Calculated properties

At the CCSD(T)//ωB97X-D3(BJ) level, the TiCl + F⁺ + 2e⁻ channel in the electron ionization of gas-phase TiFCl (remark: not checked against measurements) shows a thermochemical threshold energy at 0 K of 23.88 eV.
According to transition-state theory on ωB97M-V//r²SCAN+rVV10, (cyclopentadienyl)trimethoxohafnium adsorbed on a-Ta2O5 (4.7 OH/nm²) (lateral cell area 1.27 nm², under 10 Pa of gas) (remark: not checked against measurements; includes a rearrangement of the surface; one patch of a glass that a learned potential made; the slab has a lower form) has a log10 of the equilibrium fractional coverage by the intact molecule, ignoring reactions (250 °C) of 0.0.
According to r²SCAN-D4//ωB97X-D3(BJ), bond scission in a free ZrF(NH2) molecule to form ZrF and NH2 (remark: not checked against measurements; a ground state's spin is unsure) has a bond dissociation energy at 0 K of 4.32 eV.
According to LC-ωPBE, a Ge3≡Ge• dangling bond near the SiO2/Ge(001) interface (0.7 Å into the Ge from interface 1, total charge 0, reaction: Ge• + H2 → Ge-H + H) (remark: one path at one site in one model; not checked against measurements) has a forward barrier of 1.35 eV, a reverse barrier of 0.15 eV and a reaction energy (final less initial state) of 1.20 eV.